Computed values

In3Ga2AlP6 in C222 by DFT-PBEsol -> polycrystalline longitudinal elastic wave velocity v_l 5.486 km s⁻¹, isotropic aggregate V_S 3.048 km s⁻¹, elastic Debye temperature θ_D 357.1 K
Ta3Ag2Au in C2/m by DFT-r2SCAN -> polycrystalline longitudinal elastic wave velocity v_l 4.212 km s⁻¹, isotropic aggregate V_S 2.063 km s⁻¹, elastic Debye temperature θ_D 266.9 K
cubic sodium calcium cadmium arsenide NaCaCdAs in F-43m, cubic by DFT-PBEsol -> polycrystalline longitudinal elastic wave velocity v_l 3.936 km s⁻¹, isotropic aggregate V_S 2.259 km s⁻¹, elastic Debye temperature θ_D 260.8 K
MgHg3Se4 in P-43m by DFT (LDA) -> polycrystalline longitudinal elastic wave velocity v_l 3.228 km s⁻¹, isotropic aggregate V_S 1.417 km s⁻¹, elastic Debye temperature θ_D 158.2 K
orthorhombic intermetallic Pt4AgTiCu4 in Pmmm, orthorhombic by DFT-PBEsol -> polycrystalline longitudinal elastic wave velocity v_l 4.537 km s⁻¹, isotropic aggregate V_S 2.214 km s⁻¹, elastic Debye temperature θ_D 309.1 K
monoclinic intermetallic La2Ag3Zn in Cm, monoclinic by DFT-PBEsol -> polycrystalline longitudinal elastic wave velocity v_l 3.447 km s⁻¹, isotropic aggregate V_S 1.603 km s⁻¹, elastic Debye temperature θ_D 189.8 K
orthorhombic SiO2 in C222_1, orthorhombic, at 6 GPa by DFT-r2SCAN (remark: doubtful: two programs disagree under PBEsol) -> polycrystalline longitudinal elastic wave velocity v_l 5.625 km s⁻¹, isotropic aggregate V_S 3.007 km s⁻¹, elastic Debye temperature θ_D 432.4 K [experiment: SiO2 (alpha-quartz, P3121) at ambient pressure: Debye temperature = 572 K (single crystal, 298 K, from elastic constants); SiO2 (amorphous, fused silica) at ambient pressure: transverse speed of sound = 3.8 km/s; SiO2 (α-quartz, P3121) at ambient pressure: longitudinal speed of sound = 6.05 km/s (298 K)]
tetragonal Mg4Cu4As3P in I4mm, tetragonal by DFT-PBEsol -> polycrystalline longitudinal elastic wave velocity v_l 5.111 km s⁻¹, isotropic aggregate V_S 2.668 km s⁻¹, elastic Debye temperature θ_D 353.6 K
hexagonal intermetallic Zr2TiMnAl3 in P6mm, hexagonal by DFT-PBEsol -> polycrystalline longitudinal elastic wave velocity v_l 6.253 km s⁻¹, isotropic aggregate V_S 3.796 km s⁻¹, elastic Debye temperature θ_D 488.8 K
cubic intermetallic Ca2PdAu in Fm-3m, cubic by PET-OMAD-S (machine-learned potential) -> polycrystalline longitudinal elastic wave velocity v_l 3.503 km s⁻¹, isotropic aggregate V_S 1.810 km s⁻¹, elastic Debye temperature θ_D 216.0 K
full-Heusler TiNi2In by PET-OMAD-S (machine-learned potential) -> polycrystalline longitudinal elastic wave velocity v_l 5.025 km s⁻¹, isotropic aggregate V_S 2.264 km s⁻¹, elastic Debye temperature θ_D 317.1 K
ZrRhSb in F-43m by PET-OMAD-S (machine-learned potential) -> polycrystalline longitudinal elastic wave velocity v_l 4.927 km s⁻¹, isotropic aggregate V_S 2.592 km s⁻¹, elastic Debye temperature θ_D 316.3 K
pyrite-type MgO2 by DFT-r2SCAN -> polycrystalline longitudinal elastic wave velocity v_l 9.068 km s⁻¹, isotropic aggregate V_S 5.353 km s⁻¹, elastic Debye temperature θ_D 837.6 K
cubic cesium gold oxide Cs3AuO in Pm-3m, cubic by SevenNet-0 (machine-learned potential) -> polycrystalline longitudinal elastic wave velocity v_l 2.223 km s⁻¹, isotropic aggregate V_S 1.159 km s⁻¹, elastic Debye temperature θ_D 113.0 K
Cs2NaTaTe2Se2 in C2 by DFT-PBEsol -> polycrystalline longitudinal elastic wave velocity v_l 2.061 km s⁻¹, isotropic aggregate V_S 1.063 km s⁻¹, elastic Debye temperature θ_D 106.0 K
cubic intermetallic Mg3CdPt4In4 in P-43m, cubic by DFT-PBEsol -> polycrystalline longitudinal elastic wave velocity v_l 3.526 km s⁻¹, isotropic aggregate V_S 1.349 km s⁻¹, elastic Debye temperature θ_D 165.2 K